Calculated properties

Formula & Symmetry & Case & Functional & Remark & Result & expt. \\
\hline
Ba$_2$As$_2$Se$_5$ & Cc, no. 9 & - & r2SCAN+rVV10 & - & average QTAIM atomic volume of Ba 29.1 Å³; average QTAIM atomic volume of As 21.6 Å³; average QTAIM atomic volume of Se 35.6 Å³ & - \\
TlCrS$_2$ & R3m, no. 160 & - & HSE06 & - & calculated minimum vertical gap between the valence and conduction bands 2.00 eV & - \\
C$_8$H$_6$Br$_4$ & P-1, no. 2 & - & r2SCAN+rVV10 & - & Pugh ratio (K/G) 2.70; speed of sound (longitudinal) 2.48 km/s; transverse sound velocity 1.24 km/s; average speed of sound 1.39 km/s; T$_D$ 170 K; κ$_{ph}$,min 0.47 W/m-K & - \\
Ac$_2$MgNpS$_6$ & P2$_1$/c, no. 14 & Np-237 Moessbauer spectrometry & r2SCAN+rVV10 & - & neptunium isomer shift referenced to NpAl$_2$ -6 mm/s & - \\
FeRu$_3$Al$_4$ & I4/mmm, no. 139 & - & r2SCAN & metallic, and in good metals electrons carry most of the heat & Pugh ratio (K/G) 1.82; speed of sound (longitudinal) 6.77 km/s; transverse sound velocity 3.81 km/s; average speed of sound 4.24 km/s; T$_D$ 534 K; κ$_{ph}$,min 1.4 W/m-K & - \\
mullite-type BiMn$_2$O$_5$ & - & - & HSE06 & - & calculated minimum vertical gap between the valence and conduction bands 2.63 eV; calculated SOC-corrected band gap 2.52 eV & band gap 1.2 eV (approximate value) \\
Y3HfP4 & Cmmm & - & r2SCAN & - & reflectance at 450 nm 38 %; reflectance at 550 nm 37 %; reflectance at 633 nm 33 %; reflectance at 650 nm 32 % & - \\
Rb$_2$AgBrF$_3$ & Amm2, no. 38 & - & r2SCAN & - & V$_{zz}$(Br) 40.8 ×10²¹ V/m²; asymmetry parameter of the electric field gradient at Br 0.10; magnitude of C$_Q$(Br) 304 MHz; position of the highest-frequency peak in the bromine NQR spectrum 152 MHz & - \\
Pd5B & Cm & - & r2SCAN & - & bulk modulus 177 GPa & - \\
V$_2$MnCoIr$_2$Ga$_2$ & P-4m2, no. 115 & - & r2SCAN & - & ρλ figure of merit along the worst transport axis 20.3 ×10⁻¹⁶ Ω m²; degree of spin polarization of the current 20 % & - \\
Hf$_2$ON$_2$ & P1, no. 1 & - & r2SCAN & - & electron density-of-states effective mass 0.65 mₑ; conduction-band effective DOS at 300 K 1.3e+19 cm^-3; energy offset of the second conduction band from the first 0.62 eV; effective mass (holes) 1.8 mₑ; valence band DOS mass 2.9 mₑ; effective density of states at the valence band edge at 300 K 1.2e+20 cm^-3 & - \\
Ho$_2$Au$_2$Sn & P4$_2$/mnm, no. 136 & - & r2SCAN & - & 400–700 nm absorption cross section per volume of a sphere in water in the small-particle limit 16 μm²/μm³; 700–1350 nm absorption cross section per volume of a sphere in water in the small-particle limit 4.0 μm²/μm³ & - \\
NiZr$_2$S$_4$ & Cm, no. 8 & - & r2SCAN & - & elastic stiffness constant C$_{11}$ 118 GPa; elastic stiffness constant C$_{12}$ 49.7 GPa; elastic stiffness constant C$_{13}$ 48.6 GPa; elastic stiffness constant C$_{22}$ 177 GPa; elastic stiffness constant C$_{23}$ 33.6 GPa; elastic stiffness constant C$_{33}$ 148 GPa & - \\
BaW$_2$O$_4$(PO$_4$)$_2$ & P2$_1$/c, no. 14 & - & r2SCAN & - & elastic stiffness constant C$_{11}$ 255 GPa; elastic stiffness constant C$_{12}$ 27.3 GPa; elastic stiffness constant C$_{13}$ 34.1 GPa; elastic stiffness constant C$_{22}$ 89.3 GPa; elastic stiffness constant C$_{23}$ 41.6 GPa; elastic stiffness constant C$_{33}$ 105 GPa & - \\
AuAlSe2 & P42/m & - & r2SCAN+rVV10 shifted to the HSE06 gap & - & direct absorption edge (α = 1 μm⁻¹) 3.95 eV; calculated onset energy in excess of the band gap E$_g$ 0.55 eV; direct absorption edge (α = 10 μm⁻¹) 4.24 eV; 589 nm absorption coefficient due to k-conserving transitions 0.00 per μm; ideal solar cell efficiency for a 0.5 μm thick absorber with direct absorption only 0.0 % & - \\
MnV2S4 & C2/m & - & HSE06 & - & calculated bandgap 1.15 eV & - \\
C$_{13}$H$_{14}$N$_4$O$_3$S & P-1, no. 2 & - & r2SCAN+rVV10 & - & avg. Bader charge (C) 0.30 e; avg. Bader charge (H) 0.18 e; avg. Bader charge (O) -1.34 e; avg. Bader charge (N) -1.39 e; avg. Bader charge (S) 3.17 e & - \\
orthorhombic CoTe$_2$ & - & - & r2SCAN & - & avg. Bader charge (Co) 0.24 e; avg. Bader charge (Te) -0.12 e & - \\
LaRhSi$_2$ & Cmcm, no. 63 & - & r2SCAN & - & shear modulus G 51.3 GPa; Young's modulus 135 GPa; Poisson's ratio ν 0.31; density 6.40 g/cm³; bulk modulus 120 GPa; universal anisotropy index (5G_V/G$_R$ + K$_V$/K$_R$ − 6) 0.28 & - \\
Ag$_3$Cl$_5$F & P-1, no. 2 & - & r2SCAN+rVV10 & - & mean atomic volume 23.1 Å³/atom & - \\
ErTmO$_2$(CN$_2$) & P3m1, no. 156 & - & r2SCAN & - & effective mass of electrons in the (001) plane 0.57 mₑ; c-axis electron effective mass 1.2 mₑ & - \\
CuTe3 & R-3m & - & r2SCAN+rVV10 & - & DOS at the Fermi level (SOC included) 0.52 per eV per atom & - \\
Pt3Ag5 & C2/m & - & r2SCAN & - & interband ε$_2$ averaged over 800–2500 nm 46 & - \\
La$_3$Au$_2$Zn & Cmmm, no. 65 & - & r2SCAN & - & Drude plasma energy ħΩ_p 4.37 eV; v$_F$,rms 5.28 ×10⁵ m/s; ρ$_{0λ}$ product 14.6 ×10⁻¹⁶ Ω m²; lowest free-carrier plasma energy 4.10 eV; largest intraband plasma frequency 4.64 eV; ρ × λ (best axis) 12.5 ×10⁻¹⁶ Ω m² & - \\